Calculations on Mg<sub>2</sub>Zn<sub>3</sub>S<sub>4</sub>Te (R3m, rhombohedral) with PET-OMAD-S (machine-learned potential) yield a second-order elastic constant C<sub>44</sub> of 14.79 GPa, a polycrystalline Poisson's ratio ν (Hill average) of 0.340, a longitudinal wave velocity of the polycrystalline aggregate of 4.822 km/s, an isotropic aggregate V<sub>S</sub> of 2.376 km/s and a θ<sub>D</sub> from the mean sound velocity of 282.5 K. Calculations on TiFeCoIn (F-43m, cubic) (at the lattice parameters of TiFeCoAl) with MACE-MPA-0 (machine-learned potential) yield a Hill shear modulus of 115.5 GPa, a polycrystalline Young's modulus (Hill) of 303.0 GPa, a second-order elastic constant C<sub>11</sub> of 367.5 GPa, a second-order elastic constant C<sub>12</sub> of 219.5 GPa, a second-order elastic constant C<sub>44</sub> of 155.6 GPa and a polycrystalline Poisson's ratio ν (Hill average) of 0.312.